Calculated properties

formula  space group  case  method  remark  result
regular aluminum-oxygen bond near the interface of amorphous Al2O3 on amorphous In3GaZn2O8  -  2.8 Å into the amorphous Al2O3 from interface 2, total charge 0, reaction: Al-O + H2 → Al-H + H-O  HISS  one path at one site in one model; the products have a lower arrangement; not checked against measurements  reverse activation energy 0.14 eV; energy of the final state relative to the initial state 0.44 eV
bare rutile-phase TiO2 (110) substrate  -  surface O atom (bonded to 3 Ti, and to Mo of the adsorbate; 1.3 Å below the adsorbate-free surface's top heavy atom) beside the adsorbed product of the step MoO2Cl2 → MoO2Cl* + Cl*, surface coverage 0.87 nm⁻²  PBEsol ΔSCF on r2SCAN+rVV10 geometries  its lab check passed, but had no case like this; the product may have lower forms  O 1s binding energy (referenced to the vacuum level of the adsorbate-free surface, calibrated to one measured line) 536.12 eV; O 1s chemical shift referenced to the substrate's own O 1s line 0.00 eV
polar orthorhombic (Pca21) HfO2 with Mg on 3.12% of the cation sites and compensating vacancies on 1.56% of the O sites  -  (001) layer under equibiaxial strain of -2%, one Hf31MgO63 special quasi-random cell, domain-wall-free switching with interchange of spacer and polar sublayers  r2SCAN+rVV10  -  mean anion travel with respect to the cation sublattice 0.576 Å; effective anion charge averaged over the switching path -2.02 e
gas-phase dissociation AlMe(iBu) → Al(iBu) + CH3  -  -  ωB97M-V//ωB97X-D3(BJ)  not checked against measurements  bond cleavage energy at 0 K 1.84 eV
coincidence interface of Rh(111) with O-terminated α-quartz SiO2(0001)  -  commensurate 13:4 interface supercell, rotated 13.9°, SiO2 strained -1.5%/-1.5%  PBEsol  the same calculation in r2SCAN missed its lab check; an idealized interface; the bare oxygen-rich face may have a lower form; the clean interface may be only metastable  work of adhesion, Wad 3.47 J/m2
beta-NiAl  -  Fe substitutional on Al (Fe_Al)  PBEsol  not checked against measurements  hydrostatic strain-induced shift in formation energy at ΔV/V = -1.5% -22 meV; hydrostatic strain-induced shift in formation energy at ΔV/V = +1.5% 21 meV; formation energy relative to the unstrained crystal at -2% biaxial strain in the (001) plane -46 meV; formation energy relative to the unstrained crystal at +2% biaxial strain in the (001) plane 0 meV; formation energy relative to the unstrained crystal at -1% strain under [100] uniaxial stress -5 meV; formation energy relative to the unstrained crystal at +1% strain under [100] uniaxial stress 1 meV
amorphous In-Ga oxide (In:Ga = 1:2)  -  O atom (bonded to 1 In and 2 Ga; 2.44 Å from the defect) at an O vacancy holding one H (charge -1; as H on metal; the missing O was bonded to 1 In and 3 Ga; nearest metals In at 2.0 Å, Ga at 2.1 Å, Ga at 2.2 Å, Ga at 2.4 Å and Ga at 3.2 Å)  r2SCAN  not checked against measurements; a learned potential made the glass; metals trap two of the electrons, and in HSE06 such forms are almost never as stable as charge +1; without the cell's charged background, about 0.2 eV higher per unit of positive charge; with the core hole its sign may differ  O 1s binding energy shift in the initial-state approximation, relative to the O mean in the pristine film 0.71 eV; O 1s binding energy shift in the initial-state approximation, relative to the same atom without the defect 0.30 eV
hydroxylated (0001) surface of α-quartz SiO2 with 9.7 geminal Si-OH groups per nm²  -  etch step (*O)2SiF2 + MeOH(g) → (*O)SiF2(OCH3) + *OH (MeOH breaking the Si-O back bond), 1.44 nm² surface cell  transition-state theory on RPBE//r2SCAN+rVV10  r2SCAN+rVV10 missed its lab check on barriers; a higher saddle may lie on the way  log10 of the forward rate per vacant site (s⁻¹) from the gas at a reactant partial pressure of 1 Torr and 250 °C -12.0; log10 of the forward rate per vacant site (s⁻¹) from the gas at a reactant partial pressure of 1 Torr and 600 °C -6.7; log10 k (k in s⁻¹, reaction from the adsorbed state, 25 °C) -14.7; log10 k (k in s⁻¹, reaction from the adsorbed state, 250 °C) -3.6; log10 k (k in s⁻¹, reaction from the adsorbed state, 600 °C) 2.4
polar orthorhombic (Pca21) HfO2 with Y on 6.25% of the cation sites and compensating vacancies on 1.56% of the O sites  -  coherently strained (111) film, -1% biaxial, disorder represented by one Hf30Y2O63 quasirandom cell, single ferroelectric domain, 1-axis long, 3-axis parallel to the fluorite-referenced polarization  PBEsol  not checked against measurements  C11 393 GPa; C22 388 GPa; C33 384 GPa; C23 134 GPa; C13 130 GPa; C12 163 GPa
h-BN on monolayer MoS2  -  Mo atom (bonded to 6 S at 2.39 Å; 3.1 Å into the monolayer MoS2 from the interface) in a stack  PBEsol ΔSCF on HSE06+D3(BJ) geometries  atoms' shifts narrowly missed their lab check; one small model of the interface  core-level Mo 3d binding-energy shift (relative to the mean line inside the monolayer MoS2) 0.00 eV; initial-state part of the Mo 3d shift (relative to the mean line inside the monolayer MoS2) 0.00 eV; final-state (screening) part of the Mo 3d shift (relative to the mean line inside the monolayer MoS2) 0.00 eV
the reaction CH3NH* → CH3N* + H* on Ru(10-15)  -  -  optB88-vdW//rev-vdW-DF2  not checked against measurements  ΔEr (each adsorbed species calculated separately) -0.17 eV
Ti4O7  P-1, #2  -  rev-vdW-DF2  open d shells are described poorly without a U  d_min(O-O) 2.606 Å; shortest O-Ti interatomic distance 1.869 Å; d_min(Ti-Ti) 2.809 Å
phenol adsorbed on bare Rh(111)  -  not dissociated, surface concentration 1.01E14 cm-2  r2SCAN+rVV10  -  total Bader charge summed over the adsorbate atoms, net of nuclear charge -0.16 e; work function change upon adsorption -0.97 eV
the aqueous cleavage of the Si-O bond of Si(OH)2F-OSi(OH)3 (a cluster model of SiO2) by water (helped by H3PO4)  -  3 further explicit waters, etchant at 1 mol/L, associative path  LC-ωPBE-D3(BJ)/SMD//B3LYP-D4  this method missed its lab check; the change with temperature is unreliable  common logarithm of the transition-state theory (TST) rate per bond per second in 1 molar etchant at 80 °C 3.4; common logarithm of the transition-state theory (TST) rate per bond per second in 1 molar etchant at 160 °C 2.8
hexagonal GaN  -  B substitutional on N (B_N), each chemical potential set to the energy per atom of the pure element  rev-vdW-DF2 with HSE06 band edges  not checked against measurements  defect formation energy E^f for a mid-gap Fermi level 5.06 eV; lowest-formation-energy charge state at midgap 0.00 e
H2O2 on the (0001) face of β-Si3N4 with surface densities of 6.0 nm⁻² F and 6.0 nm⁻² NH  -  not dissociated, surface concentration 0.67E14 cm-2  rev-vdW-DF2//r2SCAN+rVV10  not checked against measurements  adsorption energy E_ads (negative = exothermic) -0.50 eV